First-principles data

CH3N(CH3)CH2C(CH3)O adsorbed on the Ni/Si-terminated NiSi(111) surface by rev-vdW-DF2 -> minimum adsorbate–surface C–Si distance 1.99 Å, minimum adsorbate–surface O–Si distance 1.70 Å, minimum adsorbate–surface N–Si distance 2.02 Å, r_max(C–C), adsorbate-internal bonds 1.54 Å, r(C–O) within the adsorbate 1.44 Å, r_max(C–N), adsorbate-internal bonds 1.51 Å